DFT results

r2SCAN+D3(BJ) run on V2MoSe6 [P1], P1 order finished: formation energy = -0.7 eV per atom